Simulation summary

With r2SCAN with spin–orbit coupling, we obtain for AgNaSe in Pnma a r²SCAN energy gap with spin-orbit interaction of 0.37 eV.
With DFT (r2SCAN), we obtain for GaAuNi in Cmcm an orbital-resolved DOS at E$_F$ for Ni 3d (eV⁻¹ per Ni atom) of 0.54, an orbital-resolved DOS at E$_F$ for Au 5d (eV⁻¹ per Au atom) of 0.096, an orbital-resolved DOS at E$_F$ for Ga 4s (eV⁻¹ per Ga atom) of 0.084 and an orbital-resolved DOS at E$_F$ for Ga 4p (eV⁻¹ per Ga atom) of 0.29.
With r2SCAN+rVV10, we obtain for ordered BaTe$_{0.75}$S$_{0.25}$ in Pmmm a Ba–S nearest-neighbor distance of 3.29 Å and a Ba–Te nearest-neighbor distance of 3.41 Å.
With r2SCAN+rVV10, we obtain for C$_6$H$_{12}$Cl$_6$N$_8$O$_2$P$_6$ in P$\bar{1}$ a bulk modulus of 13 GPa.
With DFT (r2SCAN), we obtain for HfZr6Rh2 in C2/m a single-crystal elastic constant C46 of -6.6 GPa.
Calculations on Ba3Au5 in Cmcm with DFT (r2SCAN) yield an average Bader volume per Ba atom of 27.8 Å^3 and an average Bader volume per Au atom of 31.3 Å^3.
With DFT (r2SCAN), we obtain for Mo$_4$Ta$_3$Ti in P4/mmm an average Bader volume per Ti atom of 10.2 Å^3, an average Bader volume per Ta atom of 15.8 Å^3 and an average Bader volume per Mo atom of 18.4 Å^3.
Calculations on MgNb4VO12 in P1 with r2SCAN+U yield a formation energy of -2.92 eV atom⁻¹.
Calculations on GdEu$_3$O$_4$Cl$_4$ in Pmm2 with DFT (r2SCAN) yield a magnetization of 1.37 T.
With DFT (r2SCAN), we obtain for Ir2ZrAl in I4/mmm a magnitude of the Al quadrupole coupling constant of 1.56 MHz and a highest pure quadrupole resonance frequency of aluminum of 0.467 MHz.
With DFT (r2SCAN), we obtain for CrMoAs$_2$ in Imm2 an average Bader volume per Mo atom of 15.5 Å^3, an average Bader volume per Cr atom of 10.9 Å^3 and an average Bader volume per As atom of 18.5 Å^3.
With DFT (r2SCAN), we obtain for Hf$_2$As in Pnma a principal component of the electric field gradient at the arsenic site of 7.86 ×10²¹ V/m², an EFG asymmetry parameter η at the As site of 0.22, a magnitude of the As quadrupole coupling constant of 59.1 MHz and a highest pure quadrupole resonance frequency of arsenic of 29.8 MHz.